[B2GP-PLYP-D3(BJ)//ωB97X-D3(BJ)] gas-phase dissociation MoCl(NCMe)2 → Mo(NCMe)2 + Cl, NCMe: acetonitrile (remark: not checked against measurements): bond dissociation energy at 0 K = 4.45 eV